Relaxed structures from a DFT study of these cases:
- MoCl5 adsorbed on a full inhibitor layer of diethyl disulfide (bound by Et2S2 → 2 C2H5S*; 2.8 per nm²) on bare TiN(100)
- the reaction [C2H5S]* + MoCl5 → Cl* + [C2H5S]MoCl4* at a full inhibitor layer of diethyl disulfide (bound by Et2S2 → 2 C2H5S*; 2.8 per nm²) on bare TiN(100)
- the reaction MoCl5 → MoCl4* + Cl* at a full inhibitor layer of diethyl disulfide (bound by Et2S2 → 2 C2H5S*; 2.8 per nm²) on bare TiN(100)
- MoCl5 adsorbed on a full inhibitor layer of diethyl disulfide (bound by Et2S2 → 2 C2H5S*; 2.8 per nm²), less one molecule per cell, on bare TiN(100)
- the reaction [C2H5S]* + MoCl5 → Cl* + [C2H5S]MoCl4* at a full inhibitor layer of diethyl disulfide (bound by Et2S2 → 2 C2H5S*; 2.8 per nm²), less one molecule per cell, on bare TiN(100)

They can include metastable forms and reference structures, such as a clean host or a free molecule. Learned potentials proposed many of the starting structures, and made any amorphous part.

A slab (C20Cl5H50MoN80S10Ti80, net moment 2.7 μB), relaxed in r2SCAN+rVV10 with the first 80 atoms held:
246
Lattice="13.3585 0 0 0 13.3585 0 0 0 27.5" pbc="T T F"
N 0 0 6
N 6.679 0 6
Ti 4.676 0.668 6
Ti 11.355 0.668 6
N 2.672 1.336 6
N 9.351 1.336 6
Ti 0.668 2.004 6
Ti 7.347 2.004 6
N 5.343 2.672 6
N 12.023 2.672 6
Ti 3.34 3.34 6
Ti 10.019 3.34 6
N 1.336 4.008 6
N 8.015 4.008 6
Ti 6.011 4.676 6
Ti 12.691 4.676 6
N 4.008 5.343 6
N 10.687 5.343 6
Ti 2.004 6.011 6
Ti 8.683 6.011 6
N 0 6.679 6
N 6.679 6.679 6
Ti 4.676 7.347 6
Ti 11.355 7.347 6
N 2.672 8.015 6
N 9.351 8.015 6
Ti 0.668 8.683 6
Ti 7.347 8.683 6
N 5.343 9.351 6
N 12.023 9.351 6
Ti 3.34 10.019 6
Ti 10.019 10.019 6
N 1.336 10.687 6
N 8.015 10.687 6
Ti 6.011 11.355 6
Ti 12.691 11.355 6
N 4.008 12.023 6
N 10.687 12.023 6
Ti 2.004 12.691 6
Ti 8.683 12.691 6
Ti 0 0 8.112
Ti 6.679 0 8.112
N 4.676 0.668 8.112
N 11.355 0.668 8.112
Ti 2.672 1.336 8.112
Ti 9.351 1.336 8.112
N 0.668 2.004 8.112
N 7.347 2.004 8.112
Ti 5.343 2.672 8.112
Ti 12.023 2.672 8.112
N 3.34 3.34 8.112
N 10.019 3.34 8.112
Ti 1.336 4.008 8.112
Ti 8.015 4.008 8.112
N 6.011 4.676 8.112
N 12.691 4.676 8.112
Ti 4.008 5.343 8.112
Ti 10.687 5.343 8.112
N 2.004 6.011 8.112
N 8.683 6.011 8.112
Ti 0 6.679 8.112
Ti 6.679 6.679 8.112
N 4.676 7.347 8.112
N 11.355 7.347 8.112
Ti 2.672 8.015 8.112
Ti 9.351 8.015 8.112
N 0.668 8.683 8.112
N 7.347 8.683 8.112
Ti 5.343 9.351 8.112
Ti 12.023 9.351 8.112
N 3.34 10.019 8.112
N 10.019 10.019 8.112
Ti 1.336 10.687 8.112
Ti 8.015 10.687 8.112
N 6.011 11.355 8.112
N 12.691 11.355 8.112
Ti 4.008 12.023 8.112
Ti 10.687 12.023 8.112
N 2.004 12.691 8.112
N 8.683 12.691 8.112
Ti 11.34 0.635 10.216
Ti 4.681 0.698 10.241
Ti 0.687 2 10.239
Ti 7.348 1.979 10.244
N 12.014 2.657 10.237
Ti 9.967 3.289 10.237
Ti 3.317 3.373 10.242
Ti 12.741 4.663 10.208
Ti 2.007 6.007 10.242
Ti 8.666 6.036 10.237
Ti 4.684 7.342 10.197
Ti 11.335 7.346 10.233
Ti 7.376 8.625 10.215
Ti 0.654 8.678 10.233
N 5.343 9.368 10.234
Ti 3.286 10.046 10.217
Ti 10.029 10.005 10.21
N 8.015 10.684 10.227
Ti 12.719 11.326 10.24
Ti 6.009 11.41 10.182
Ti 2.01 12.692 10.226
Ti 8.674 12.74 10.218
N 6.668 0.012 10.274
N 9.348 1.327 10.282
N 2.677 1.351 10.273
N 5.346 2.695 10.276
N 1.342 4.007 10.271
N 8.019 4.006 10.267
Ti 6.057 4.695 10.256
N 10.685 5.321 10.254
N 4.024 5.353 10.262
N -0.001 6.671 10.266
N 6.684 6.681 10.278
N 2.666 8.024 10.263
N 9.357 8.009 10.276
N 12.016 9.336 10.256
N 1.328 10.686 10.279
N 4.009 12.041 10.25
N 10.686 12.007 10.259
N 0.001 13.345 10.274
N 11.36 0.671 12.246
Ti 11.995 2.635 12.212
N 12.661 4.619 12.249
Ti 10.691 5.336 12.224
N 4.675 7.429 12.192
Ti 5.33 9.371 12.195
Ti 8.016 10.683 12.186
N 6.048 11.338 12.201
N 4.673 0.722 12.318
N 0.601 1.98 12.3
N 7.333 2.022 12.253
N 3.361 3.402 12.284
N 6.054 4.701 12.307
Ti 4.035 5.398 12.342
N 2.056 6.028 12.32
N 8.717 5.992 12.3
N 11.355 7.263 12.312
N 0.613 8.656 12.275
N 7.319 8.726 12.299
N 9.975 10.04 12.259
N 3.363 10.066 12.297
N 12.663 11.301 12.314
N 8.648 12.643 12.256
N 2.053 12.714 12.265
Ti 2.634 1.403 12.377
Ti 5.365 2.694 12.378
N 10.034 3.295 12.359
Ti 8.054 3.987 12.413
Ti 0.039 6.614 12.362
Ti 2.636 8.067 12.374
Ti 11.998 9.311 12.355
Ti 10.706 12.029 12.381
Ti 4.01 12.054 12.352
Ti 0.039 13.285 12.374
Ti 9.286 1.178 12.693
Ti 1.329 4.002 12.721
Ti 6.672 6.72 12.686
Ti 9.379 8.028 12.689
Ti 1.348 10.664 12.704
Ti 6.599 13.305 12.68
S 4.882 6.606 14.502
S 5.233 12.017 14.532
Cl 7.732 0.663 14.61
S 2.207 2.631 14.589
H 10.472 4.904 14.631
S 0.285 5.31 14.59
S 1.766 8.985 14.574
S 10.796 9.085 14.565
S 1.047 12.249 14.584
S 10.685 13.141 14.58
S 8.087 7.301 14.669
Cl 5.33 2.809 14.808
H 7.809 9.696 14.848
S 8.281 3.928 14.903
H 0.402 1.26 15.42
H 12.021 7.188 15.44
H 6.374 8.81 15.371
C 7.464 8.843 15.442
H 10.918 2.585 15.538
C 9.904 4.506 15.488
H 2.018 6.637 15.592
H 3.922 9.043 15.611
C 0.872 2.188 15.75
H 0.133 2.987 15.694
H 3.124 10.618 15.677
H 12.354 11.66 15.677
H 2.279 4.904 15.824
C 2.978 9.548 15.824
H 8.817 12.159 15.754
H 4.889 0.624 15.868
C 1.534 5.701 15.87
C 11.292 7.889 15.851
H 0.251 10.461 15.901
H 10.287 11.2 15.884
C 0.046 11.528 15.923
C 9.889 12.214 15.946
H 3.487 12.914 15.902
C 4.578 12.945 15.966
H 6.403 5.714 16.071
C 5.307 5.871 16.107
H 10.382 7.332 16.079
C 10.684 3.424 16.2
H 4.75 4.936 16.182
H 9.697 5.344 16.152
H 11.617 3.844 16.582
Mo 6.691 3.612 16.775
C 7.926 8.985 16.88
H 9.004 9.14 16.928
H 10.104 3.039 17.04
H 12.838 8.927 16.964
C 11.816 8.577 17.102
H 2.156 1.251 17.231
C 1.448 2.077 17.153
C 0.902 5.771 17.249
H 5.375 7.77 17.163
C 2.497 9.241 17.234
H 9.827 0.528 17.318
H 0.207 6.606 17.328
C 4.949 6.772 17.275
H 2.227 8.191 17.346
H 7.44 9.854 17.333
C 0.395 12.137 17.268
C 5.1 12.343 17.259
H 6.189 12.392 17.293
C 10.181 12.858 17.287
H 0.091 13.18 17.325
H 1.985 2.984 17.432
H 3.867 6.867 17.353
H 11.198 9.432 17.384
H 4.793 11.3 17.369
H 0.361 4.853 17.485
H 7.682 8.1 17.469
H 1.626 9.835 17.5
H 1.469 12.092 17.462
H 11.249 12.85 17.505
Cl 7.575 1.68 17.66
H 0.645 1.916 17.878
H 11.807 7.875 17.94
H 1.678 5.896 18.009
H 3.286 9.462 17.957
H 13.242 11.593 18.068
H 9.667 12.308 18.081
H 4.721 12.914 18.11
Cl 4.784 3.399 18.178
Cl 7.933 5.026 18.18
H 5.322 6.336 18.202

A slab (C18ClH45N80S9Ti80), relaxed in r2SCAN+rVV10 with the first 80 atoms held:
233
Lattice="13.3585 0 0 0 13.3585 0 0 0 27.5" pbc="T T F"
N 0 0 6
N 6.679 0 6
Ti 4.676 0.668 6
Ti 11.355 0.668 6
N 2.672 1.336 6
N 9.351 1.336 6
Ti 0.668 2.004 6
Ti 7.347 2.004 6
N 5.343 2.672 6
N 12.023 2.672 6
Ti 3.34 3.34 6
Ti 10.019 3.34 6
N 1.336 4.008 6
N 8.015 4.008 6
Ti 6.011 4.676 6
Ti 12.691 4.676 6
N 4.008 5.343 6
N 10.687 5.343 6
Ti 2.004 6.011 6
Ti 8.683 6.011 6
N 0 6.679 6
N 6.679 6.679 6
Ti 4.676 7.347 6
Ti 11.355 7.347 6
N 2.672 8.015 6
N 9.351 8.015 6
Ti 0.668 8.683 6
Ti 7.347 8.683 6
N 5.343 9.351 6
N 12.023 9.351 6
Ti 3.34 10.019 6
Ti 10.019 10.019 6
N 1.336 10.687 6
N 8.015 10.687 6
Ti 6.011 11.355 6
Ti 12.691 11.355 6
N 4.008 12.023 6
N 10.687 12.023 6
Ti 2.004 12.691 6
Ti 8.683 12.691 6
Ti 0 0 8.112
Ti 6.679 0 8.112
N 4.676 0.668 8.112
N 11.355 0.668 8.112
Ti 2.672 1.336 8.112
Ti 9.351 1.336 8.112
N 0.668 2.004 8.112
N 7.347 2.004 8.112
Ti 5.343 2.672 8.112
Ti 12.023 2.672 8.112
N 3.34 3.34 8.112
N 10.019 3.34 8.112
Ti 1.336 4.008 8.112
Ti 8.015 4.008 8.112
N 6.011 4.676 8.112
N 12.691 4.676 8.112
Ti 4.008 5.343 8.112
Ti 10.687 5.343 8.112
N 2.004 6.011 8.112
N 8.683 6.011 8.112
Ti 0 6.679 8.112
Ti 6.679 6.679 8.112
N 4.676 7.347 8.112
N 11.355 7.347 8.112
Ti 2.672 8.015 8.112
Ti 9.351 8.015 8.112
N 0.668 8.683 8.112
N 7.347 8.683 8.112
Ti 5.343 9.351 8.112
Ti 12.023 9.351 8.112
N 3.34 10.019 8.112
N 10.019 10.019 8.112
Ti 1.336 10.687 8.112
Ti 8.015 10.687 8.112
N 6.011 11.355 8.112
N 12.691 11.355 8.112
Ti 4.008 12.023 8.112
Ti 10.687 12.023 8.112
N 2.004 12.691 8.112
N 8.683 12.691 8.112
Ti 11.374 0.634 10.207
Ti 4.656 0.707 10.232
Ti 0.693 2.013 10.238
Ti 7.338 1.981 10.219
N 12.029 2.66 10.233
Ti 10.008 3.302 10.225
Ti 3.335 3.374 10.242
N 8.019 4.003 10.246
Ti 6.022 4.696 10.233
Ti 12.743 4.669 10.204
N 10.686 5.327 10.248
Ti 2.011 6.006 10.247
Ti 8.661 6.045 10.221
Ti 4.681 7.342 10.21
Ti 11.332 7.348 10.243
Ti 7.373 8.626 10.219
Ti 0.649 8.684 10.246
N 5.339 9.356 10.236
Ti 3.286 10.042 10.227
Ti 10.024 9.999 10.213
N 8.009 10.68 10.229
Ti 5.989 11.38 10.182
Ti 2.012 12.684 10.24
Ti 8.684 12.714 10.221
N 6.664 0.003 10.26
N 9.356 1.322 10.262
N 2.67 1.353 10.268
N 5.348 2.688 10.271
N 1.348 4.011 10.274
N 4.017 5.355 10.259
N -0.001 6.677 10.269
N 6.678 6.679 10.277
N 2.662 8.024 10.271
N 9.351 8.008 10.284
N 12.011 9.34 10.264
N 1.325 10.687 10.291
Ti 12.707 11.327 10.257
N 4.006 12.039 10.259
N 10.686 12.012 10.268
N 0.013 13.346 10.267
N 11.417 0.673 12.238
Ti 12.021 2.65 12.214
Ti 8.033 3.972 12.235
N 12.665 4.627 12.245
Ti 10.68 5.316 12.221
N 4.675 7.418 12.23
Ti 5.34 9.36 12.201
Ti 8.013 10.689 12.194
N 6.039 11.313 12.197
N 4.652 0.74 12.286
N 0.622 1.999 12.308
N 7.381 1.973 12.308
N 3.382 3.398 12.293
N 6.065 4.68 12.283
N 2.049 6.023 12.329
N 8.703 5.964 12.292
N 11.343 7.269 12.326
N 0.599 8.664 12.292
N 7.322 8.709 12.332
N 9.964 10.049 12.251
N 3.369 10.072 12.317
N 12.638 11.313 12.332
N 8.61 12.65 12.284
N 2.067 12.712 12.288
Ti 6.636 13.347 12.331
Ti 9.348 1.292 12.366
Ti 2.663 1.416 12.37
N 10.025 3.315 12.396
Ti 4.036 5.381 12.357
Ti 0.021 6.62 12.361
Ti 2.63 8.066 12.382
Ti 11.966 9.328 12.366
Ti 4.028 12.042 12.373
Ti 10.669 12.073 12.378
Ti 0.032 13.303 12.369
Ti 5.383 2.672 12.459
Ti 1.334 4.019 12.723
Ti 6.658 6.677 12.682
Ti 9.348 8.002 12.678
Ti 1.338 10.68 12.7
S 10.273 0.106 14.512
S 4.851 6.391 14.549
S 5.323 12.216 14.525
S 2.292 2.695 14.605
S 0.241 5.316 14.592
S 1.819 8.998 14.59
S 10.673 9.119 14.575
S 0.871 12.292 14.59
Cl 5.812 2.645 14.747
S 8.099 7.071 14.661
H 7.66 9.399 15.076
H 12.039 11.467 15.095
H 8.138 12.504 15.112
H 3.768 10.27 15.19
H 4.069 0.733 15.347
H 0.329 1.477 15.301
H 2.203 6.442 15.392
H 12.107 7.383 15.43
H 6.305 8.367 15.541
C 7.389 8.478 15.598
C 3.176 9.505 15.697
C 12.959 11.564 15.668
C 9.069 12.707 15.65
C 0.972 2.224 15.772
C 1.495 5.748 15.847
C 11.26 7.935 15.837
H 3.81 8.623 15.81
C 4.37 13.136 15.777
H 0.375 3.121 15.943
H 13.311 10.556 15.888
H 10.447 7.221 15.987
H 9.496 11.745 15.954
H 3.465 12.55 15.95
H 4.595 4.559 16.068
H 2.033 4.821 16.057
H 6.235 5.189 16.108
C 5.183 5.476 16.097
H 8.362 1.187 16.541
H 12.37 0.009 16.705
C 8.82 0.245 16.85
H 6.022 0.614 16.878
H 2.085 0.763 16.919
H 0.478 7.322 16.915
H 2.052 10.883 16.937
C 12.72 12.36 16.936
C 7.867 8.519 17.036
C 2.674 9.994 17.044
C 1.568 1.711 17.072
C 0.874 6.327 17.103
C 11.621 8.625 17.145
H 8.933 8.727 17.088
H 12.569 9.156 17.069
C 5.153 13.341 17.058
C 4.818 6.328 17.303
H 3.762 6.602 17.285
H 5.398 7.25 17.343
H 9.754 0.474 17.366
H 10.861 9.35 17.443
H 2.285 2.428 17.479
H 0.062 5.695 17.472
H 7.68 7.572 17.546
H 11.949 11.867 17.536
H 0.265 12.437 17.543
H 5.495 12.389 17.472
H 2.089 9.226 17.552
H 7.342 9.31 17.578
H 8.148 13.114 17.558
H 3.522 10.253 17.683
H 4.526 0.475 17.806
H 0.78 1.555 17.812
H 1.624 6.406 17.894
H 11.714 7.885 17.944
H 5.007 5.77 18.224

A slab (C16Cl5H40MoN80S8Ti80, net moment 2.3 μB), relaxed in r2SCAN+rVV10 with the first 80 atoms held:
230
Lattice="13.3585 0 0 0 13.3585 0 0 0 27.5" pbc="T T F"
N 0 0 6
N 6.679 0 6
Ti 4.676 0.668 6
Ti 11.355 0.668 6
N 2.672 1.336 6
N 9.351 1.336 6
Ti 0.668 2.004 6
Ti 7.347 2.004 6
N 5.343 2.672 6
N 12.023 2.672 6
Ti 3.34 3.34 6
Ti 10.019 3.34 6
N 1.336 4.008 6
N 8.015 4.008 6
Ti 6.011 4.676 6
Ti 12.691 4.676 6
N 4.008 5.343 6
N 10.687 5.343 6
Ti 2.004 6.011 6
Ti 8.683 6.011 6
N 0 6.679 6
N 6.679 6.679 6
Ti 4.676 7.347 6
Ti 11.355 7.347 6
N 2.672 8.015 6
N 9.351 8.015 6
Ti 0.668 8.683 6
Ti 7.347 8.683 6
N 5.343 9.351 6
N 12.023 9.351 6
Ti 3.34 10.019 6
Ti 10.019 10.019 6
N 1.336 10.687 6
N 8.015 10.687 6
Ti 6.011 11.355 6
Ti 12.691 11.355 6
N 4.008 12.023 6
N 10.687 12.023 6
Ti 2.004 12.691 6
Ti 8.683 12.691 6
Ti 0 0 8.112
Ti 6.679 0 8.112
N 4.676 0.668 8.112
N 11.355 0.668 8.112
Ti 2.672 1.336 8.112
Ti 9.351 1.336 8.112
N 0.668 2.004 8.112
N 7.347 2.004 8.112
Ti 5.343 2.672 8.112
Ti 12.023 2.672 8.112
N 3.34 3.34 8.112
N 10.019 3.34 8.112
Ti 1.336 4.008 8.112
Ti 8.015 4.008 8.112
N 6.011 4.676 8.112
N 12.691 4.676 8.112
Ti 4.008 5.343 8.112
Ti 10.687 5.343 8.112
N 2.004 6.011 8.112
N 8.683 6.011 8.112
Ti 0 6.679 8.112
Ti 6.679 6.679 8.112
N 4.676 7.347 8.112
N 11.355 7.347 8.112
Ti 2.672 8.015 8.112
Ti 9.351 8.015 8.112
N 0.668 8.683 8.112
N 7.347 8.683 8.112
Ti 5.343 9.351 8.112
Ti 12.023 9.351 8.112
N 3.34 10.019 8.112
N 10.019 10.019 8.112
Ti 1.336 10.687 8.112
Ti 8.015 10.687 8.112
N 6.011 11.355 8.112
N 12.691 11.355 8.112
Ti 4.008 12.023 8.112
Ti 10.687 12.023 8.112
N 2.004 12.691 8.112
N 8.683 12.691 8.112
Ti 11.343 0.65 10.231
Ti 4.653 0.651 10.213
Ti 0.679 1.999 10.199
Ti 7.357 1.966 10.203
N 5.345 2.68 10.232
N 12.028 2.669 10.232
Ti 10.005 3.319 10.196
Ti 3.315 3.386 10.204
Ti 6.051 4.721 10.229
Ti 12.747 4.67 10.224
N 10.698 5.335 10.233
Ti 2.033 6.039 10.232
Ti 8.668 6.024 10.236
N 0.001 6.688 10.245
Ti 4.671 7.342 10.232
Ti 11.311 7.373 10.209
Ti 7.378 8.619 10.242
Ti 0.674 8.699 10.248
Ti 10.022 10.015 10.229
N 8.01 10.676 10.249
Ti 5.995 11.368 10.206
Ti 12.681 11.36 10.242
Ti 8.689 12.706 10.231
N 13.356 0 10.257
N 2.671 1.344 10.258
N 9.354 1.332 10.267
N 1.346 4.021 10.259
N 8.021 3.993 10.261
N 4.029 5.353 10.27
N 6.681 6.681 10.289
N 2.671 8.028 10.261
N 9.348 8.012 10.283
N 5.343 9.348 10.253
N 12.019 9.353 10.266
Ti 3.3 10.021 10.253
N 1.32 10.695 10.287
N 3.997 12.019 10.282
N 10.679 12.018 10.256
Ti 1.999 12.673 10.256
N 6.667 13.349 10.255
N 0.655 2.018 12.231
N 7.284 1.955 12.246
Ti 5.342 2.663 12.198
Ti 12.044 2.672 12.221
N 3.397 3.367 12.24
N 10.088 3.358 12.244
Ti 10.72 5.317 12.202
Ti 0.004 6.664 12.236
N 11.356 7.274 12.247
Ti 5.331 9.349 12.231
Ti 8.021 10.678 12.225
N 6.029 11.295 12.243
N 4.634 0.734 12.255
N 11.343 0.702 12.322
Ti 2.647 1.381 12.298
N 6.086 4.617 12.295
N 8.722 5.943 12.286
N 2.011 6.018 12.343
N 4.682 7.396 12.273
N 0.626 8.68 12.33
N 9.975 10.029 12.294
N 12.656 11.374 12.316
Ti 0.005 0.018 12.351
Ti 9.329 1.346 12.389
Ti 8.04 3.936 12.355
Ti 1.369 4.01 12.436
N 12.711 4.672 12.389
Ti 4.04 5.362 12.393
N 7.337 8.701 12.355
Ti 11.989 9.355 12.374
N 3.338 10.037 12.381
Ti 1.286 10.712 12.443
Ti 4.019 12.067 12.387
Ti 10.684 12.068 12.406
N 2.016 12.716 12.38
N 8.651 12.692 12.359
Ti 6.651 13.327 12.37
Ti 2.637 8.041 12.53
Ti 6.701 6.639 12.697
Ti 9.403 7.998 12.691
S 8.54 2.509 14.509
S 5.543 12.588 14.519
S 2.294 3.326 14.61
S 5.091 6.023 14.561
S 8.228 6.97 14.643
H 12.765 7.166 14.57
S 10.991 8.793 14.579
Cl 0.132 0.577 14.74
H 4.825 1.51 14.727
S 2.553 7.956 14.844
H 8.43 11.501 14.777
H 10.483 3.865 14.87
H 4.734 8.96 14.9
Cl 0.753 10.696 14.887
S 10.685 12.234 14.857
H 6.622 4.238 15.102
H 11.218 6.454 15.103
H 3.445 10.166 15.13
H 12.683 3.202 15.161
C 11.881 7.32 15.21
H 7.582 9.197 15.296
H 4.924 3.814 15.403
H 13.221 4.874 15.403
C 3.787 9.172 15.423
C 5.074 0.723 15.451
C 9.931 3.15 15.492
C 5.682 4.593 15.524
C 9.147 11.599 15.603
H 10.591 2.307 15.713
H 3.011 0.183 15.818
C 13.201 3.876 15.845
C 7.58 8.228 15.803
H 5.971 1.045 15.987
H 6.539 7.951 15.983
H 9.39 10.612 15.995
C 1.242 3.367 16.101
H 8.387 0.148 16.277
C 3.902 0.475 16.375
Mo 12.631 12.297 16.377
H 1.221 2.359 16.519
H 8.792 4.646 16.565
C 12.356 7.483 16.64
H 13.022 8.339 16.731
C 8.583 12.508 16.674
C 9.454 3.805 16.776
H 12.626 3.907 16.773
H 1.77 4.015 16.806
H 3.663 1.38 16.939
H 12.897 6.585 16.947
H 9.407 8.562 16.926
C 3.986 9.088 16.922
C 5.841 4.953 16.991
H 7.639 12.09 17.037
H 6.585 5.74 17.128
C 8.37 8.273 17.098
H 4.119 13.037 17.088
H 4.311 8.09 17.223
H 4.741 9.814 17.236
H 10.309 4.175 17.347
H 11.518 7.634 17.321
H 8.924 3.085 17.401
H 4.897 5.298 17.416
H 3.055 9.323 17.44
H 9.276 12.593 17.51
Cl 11.724 0.716 17.587
H 6.172 4.077 17.554
H 8.363 7.302 17.597
Cl 11.603 10.633 17.65
Cl 1.19 12.315 17.709
H 7.927 9.006 17.777

A slab (C16Cl5H40MoN80S8Ti80, net moment 2.4 μB), relaxed in r2SCAN+rVV10 with the first 80 atoms held:
230
Lattice="13.3585 0 0 0 13.3585 0 0 0 27.5" pbc="T T F"
N 0 0 6
N 6.679 0 6
Ti 4.676 0.668 6
Ti 11.355 0.668 6
N 2.672 1.336 6
N 9.351 1.336 6
Ti 0.668 2.004 6
Ti 7.347 2.004 6
N 5.343 2.672 6
N 12.023 2.672 6
Ti 3.34 3.34 6
Ti 10.019 3.34 6
N 1.336 4.008 6
N 8.015 4.008 6
Ti 6.011 4.676 6
Ti 12.691 4.676 6
N 4.008 5.343 6
N 10.687 5.343 6
Ti 2.004 6.011 6
Ti 8.683 6.011 6
N 0 6.679 6
N 6.679 6.679 6
Ti 4.676 7.347 6
Ti 11.355 7.347 6
N 2.672 8.015 6
N 9.351 8.015 6
Ti 0.668 8.683 6
Ti 7.347 8.683 6
N 5.343 9.351 6
N 12.023 9.351 6
Ti 3.34 10.019 6
Ti 10.019 10.019 6
N 1.336 10.687 6
N 8.015 10.687 6
Ti 6.011 11.355 6
Ti 12.691 11.355 6
N 4.008 12.023 6
N 10.687 12.023 6
Ti 2.004 12.691 6
Ti 8.683 12.691 6
Ti 0 0 8.112
Ti 6.679 0 8.112
N 4.676 0.668 8.112
N 11.355 0.668 8.112
Ti 2.672 1.336 8.112
Ti 9.351 1.336 8.112
N 0.668 2.004 8.112
N 7.347 2.004 8.112
Ti 5.343 2.672 8.112
Ti 12.023 2.672 8.112
N 3.34 3.34 8.112
N 10.019 3.34 8.112
Ti 1.336 4.008 8.112
Ti 8.015 4.008 8.112
N 6.011 4.676 8.112
N 12.691 4.676 8.112
Ti 4.008 5.343 8.112
Ti 10.687 5.343 8.112
N 2.004 6.011 8.112
N 8.683 6.011 8.112
Ti 0 6.679 8.112
Ti 6.679 6.679 8.112
N 4.676 7.347 8.112
N 11.355 7.347 8.112
Ti 2.672 8.015 8.112
Ti 9.351 8.015 8.112
N 0.668 8.683 8.112
N 7.347 8.683 8.112
Ti 5.343 9.351 8.112
Ti 12.023 9.351 8.112
N 3.34 10.019 8.112
N 10.019 10.019 8.112
Ti 1.336 10.687 8.112
Ti 8.015 10.687 8.112
N 6.011 11.355 8.112
N 12.691 11.355 8.112
Ti 4.008 12.023 8.112
Ti 10.687 12.023 8.112
N 2.004 12.691 8.112
N 8.683 12.691 8.112
Ti 4.648 0.672 10.22
Ti 11.339 0.684 10.233
Ti 0.684 2.013 10.229
Ti 7.37 1.972 10.226
N 12.033 2.668 10.249
Ti 10.011 3.29 10.224
Ti 3.317 3.353 10.245
Ti 12.715 4.648 10.215
Ti 6.044 4.708 10.235
Ti 2.031 6.021 10.211
Ti 8.663 6.009 10.244
N 13.349 6.679 10.24
Ti 4.684 7.333 10.214
Ti 11.303 7.372 10.221
Ti 7.385 8.615 10.229
Ti 0.651 8.698 10.217
N 5.353 9.349 10.234
Ti 3.321 10.035 10.22
Ti 10.022 10.014 10.218
N 8.013 10.683 10.241
Ti 6.003 11.383 10.189
Ti 8.697 12.734 10.223
N 6.668 0.001 10.254
N 2.665 1.342 10.264
N 9.354 1.33 10.28
N 5.344 2.681 10.253
N 1.344 4.019 10.251
N 8.022 3.99 10.264
N 4.024 5.341 10.258
N 10.687 5.329 10.251
N 6.683 6.674 10.295
N 2.671 8.029 10.26
N 9.347 8.008 10.287
N 12.011 9.351 10.257
N 1.332 10.69 10.281
Ti 12.683 11.345 10.251
N 4.009 12.03 10.266
N 10.685 12.028 10.265
Ti 2.021 12.691 10.258
N 0.002 13.355 10.26
Ti 5.305 2.675 12.234
Ti 10.708 5.323 12.223
Ti 13.355 6.673 12.218
Ti 5.339 9.353 12.2
Ti 8.01 10.68 12.206
N 6.031 11.302 12.216
N 4.635 0.729 12.274
N 11.383 0.691 12.266
N 7.316 1.938 12.275
N 0.669 2.029 12.271
N 10.07 3.321 12.287
N 6.068 4.629 12.308
N 12.691 4.693 12.317
N 8.715 5.944 12.302
N 2.018 6.063 12.292
N 11.346 7.278 12.291
N 4.672 7.413 12.264
N 0.597 8.658 12.257
N 7.339 8.712 12.337
N 3.413 10.057 12.27
N 9.97 10.062 12.279
N 8.614 12.685 12.297
Ti 0.024 13.325 12.27
Ti 2.622 1.34 12.425
Ti 12.063 2.676 12.374
N 3.36 3.361 12.373
Ti 8.033 3.93 12.38
Ti 1.368 4.047 12.358
Ti 4.02 5.39 12.37
Ti 2.632 8.037 12.382
Ti 11.982 9.371 12.369
Ti 1.371 10.642 12.381
N 12.681 11.348 12.388
Ti 4.043 12.061 12.351
Ti 10.68 12.066 12.383
N 2.015 12.668 12.392
Ti 6.658 13.333 12.377
Ti 9.355 1.305 12.726
Ti 6.67 6.64 12.67
Ti 9.374 8.008 12.688
S 1.888 9.089 14.526
H 0.354 12.073 14.54
S 5.667 12.491 14.538
S 8.26 2.739 14.584
S 4.893 6.115 14.551
S 8.135 7.033 14.642
S 10.842 9 14.571
S 10.342 13.187 14.577
Cl 12.17 2.567 14.773
Cl 1.548 4.613 14.752
S 2.001 1.298 14.918
H 12.375 7.164 14.94
H 5.996 4.04 15.02
H 4.257 9.217 14.976
H 7.438 9.284 15.146
H 8.646 11.547 15.119
H 2.759 12.424 15.205
H 4.471 1.048 15.396
H 10.148 3.994 15.438
H 6.222 1.209 15.586
H 4.328 4.085 15.642
C 5.264 4.645 15.562
C 11.631 7.678 15.56
C 3.356 9.452 15.555
C 0.615 12.309 15.576
C 5.38 0.521 15.698
C 7.426 8.342 15.703
C 9.104 12.388 15.65
C 1.96 12.996 15.683
H 10.857 6.95 15.815
H 3.379 10.522 15.768
H 8.319 13.124 15.838
C 9.239 3.582 15.878
H 6.382 8.06 15.862
H 13.183 12.924 16
H 0.636 11.355 16.111
H 8.611 4.418 16.195
Mo 0.782 2.916 16.363
H 13.031 9.001 16.537
H 3.263 7.569 16.615
H 10.183 1.82 16.7
H 10.539 11.189 16.733
H 2.222 13.157 16.73
C 12.286 8.25 16.804
C 3.315 8.636 16.836
C 5.777 5.013 16.943
H 6.696 5.599 16.879
H 9.197 8.794 16.864
C 9.768 11.933 16.939
C 9.557 2.649 17.03
C 8.167 8.471 17.021
C 5.275 0.033 17.134
H 4.493 12.639 17.244
Cl 12.775 4.578 17.316
H 12.783 7.446 17.35
H 4.214 8.825 17.43
H 2.446 8.903 17.438
H 8.642 2.249 17.474
H 5.988 4.103 17.512
H 5.032 5.585 17.496
H 11.547 8.712 17.461
H 10.233 12.773 17.456
H 6.215 12.949 17.469
H 8.18 7.523 17.561
H 9.025 11.485 17.604
Cl 2.648 3.287 17.688
H 7.671 9.213 17.65
H 5.028 0.871 17.791
Cl 13.283 1.293 17.832
H 10.115 3.189 17.798
